Calculated properties

compound, case, theory, remark, isotropic ⁹¹Zr HFCC [MHz]
monoclinic zirconia, "Si(Zr)–Ge(Zr) pair, charge +1, spin 1/2, about C1 symmetry, nucleus: Zr with 7 O at 2.04 to 2.27 Å, 2.25 Å from the atom with the most spin", DD-PBE0 on HSE06 geometries, the isotropic part is numerically unsure by about 3 MHz; the isotropic part lacks core polarization, 5.39